Calculated properties

[r2SCAN meta-GGA] bcc W(110)/S (7 atoms/nm²)/bcc W(110) interface, listed from the bottom up, close-packed rows parallel (remark: an idealized interface): average net charge of the interlayer's sulfur atoms from Bader partitioning = -0.97 e, smallest distance between an sulfur atom and any tungsten atom = 2.37 Å
[r2SCAN meta-GGA] C54-TiSi₂(001)/C54-TiSi₂(001) interface containing S at an areal density of 6.8 × 10¹⁴ atoms/cm², listed from the bottom up, close-packed rows parallel, with a the shortest axis and c the longest (remark: an idealized interface; a lower structure may exist): average net charge of the interlayer's sulfur atoms from Bader partitioning = -1.28 e, smallest distance between an sulfur atom and any silicon atom = 2.17 Å, smallest distance between an sulfur atom and any titanium atom = 2.43 Å